Q: What does r²SCAN give for H1 O2 Yb1 (No. 11)?
A: The mean interatomic distance between ytterbium and its 7 nearest neighbouring atoms is 2.280 Å.

Task: estimate the r²SCAN result for H2 La1 O4 Yb1 (No. 6).
Answer: mean interatomic distance between ytterbium and its 7 nearest neighbouring atoms 2.319 Å and mean interatomic distance between lanthanum and its 7 nearest neighbouring atoms 2.463 Å